Simulation summary

compound  case  functional  remark  result
pristine AlN(10$\bar{1}$0)  F atom (bonded to Al of the surface) of reacted SiF4 (split into F3Si (on Al and N) and F (on Al)), coverage 1.08 per nm²  HSE06 ΔSCF on r²SCAN+rVV10 geometries  its lab check passed, but had no case like this; other products may be lower  core-level F 1s binding energy (from the vacuum level of the adsorbate-free surface, calibrated to one measured line) 689.86 eV
net deposition reaction MoCl$_5$ (g) + 13⁄4 SiH$_4$ (g) -> MoSi$_2$ (s) + 5⁄4 SiCl$_4$ (g) + 13⁄2 H$_2$ (g)  -  CCSD(T) with measured sublimation enthalpies and rev-vdW-DF2's formation energy of the solid  -  reaction enthalpy at 298 K -6.93 eV